First-principles data

HfMoN2 (space group P-6m2); DFT-PBEsol; electronic density of states near the Fermi level (within about 0.4 eV): 0.421 states/eV per atom